Computed values

We ran PET-OMat-S (machine-learned potential) on tetragonal CoAu6Al (space group P4/mmm) (remark: not the ground state) and found that its V/N is 16.9 Å3/atom.